According to PET-MAD-S 1.6+D3(BJ) (machine-learned potential), Cs3Ag3As2 (No. 166) has a B0 of 22 GPa.
At the MACE-MPA-0 (machine-learned potential) level, HfTi3MoIr3 (C2/c) shows a B0 of 201 GPa.
At the MACE-MPA-0+D3(BJ) (machine-learned potential) level, Y3LuZn4P4O4 (Pm) shows a B0 of 105 GPa.
At the PBEsol level, ScPtAgZn (F-43m) shows a B0 of 135 GPa.
At the PET-OMAD-S (machine-learned potential) level, BaCa4TeSe4 (C2/m) shows a B0 of 44 GPa.
At the PET-OMat-S (machine-learned potential) level, Ta2VRh3Ni6 (C2/m) shows a B0 of 220 GPa.
According to PET-MAD-S 1.6 (machine-learned potential), K4CdBi2 (No. 166) has a B0 of 12 GPa.
According to PET-OMAD-S (machine-learned potential), Ba3As2Bi (No. 189) has a B0 of 30 GPa.
According to PBEsol, Au8Sn (I4/mmm) has a B0 of 153 GPa.
According to MACE-MPA-0 (machine-learned potential), Ta2Co3Au2 (No. 166) has a B0 of 159 GPa.
At the PBEsol level, KBiSTe (No. 160) shows a B0 of 33 GPa.
At the PBEsol level, Ti4C2PSe (P-6m2) shows a B0 of 189 GPa.
At the PET-MAD-S 1.6 (machine-learned potential) level, TaNbMo2 (No. 123) shows a B0 of 166 GPa.
According to PBEsol, Sr3Ir2Ga4 (C2/m) has a B0 of 53 GPa.
At the MACE-MPA-0 (machine-learned potential) level, Np4As3P (Im-3m) shows a B0 of 99 GPa.
At the SevenNet-l3i5 (machine-learned potential) level, V4Cr4Mo (No. 8) shows a B0 of 231 GPa.
According to PET-MAD-S 1.6 (machine-learned potential), LaTlSeTe (No. 160) has a B0 of 28 GPa.
According to PET-OMat-S (machine-learned potential), Mg2Pd4Pt2B (I4/mmm) has a B0 of 152 GPa.
At the PBEsol level, BaLaAsSe (No. 160) shows a B0 of 52 GPa.
According to PET-OMat-S (machine-learned potential), Mg2BeHg9S6Te6 (No. 8) has a B0 of 40 GPa.
According to PET-OMat-S (machine-learned potential), LaIr2Al3 (No. 63) has a B0 of 119 GPa.
According to MACE-MPA-0+D3(BJ) (machine-learned potential), Y2Cu2O2SeS (No. 74) has a B0 of 79 GPa.
According to PBEsol, MgHfPtPd (F-43m) has a B0 of 157 GPa.
At the EAM (force field) level, FeNi2 (Cmcm) shows a B0 of 254 GPa.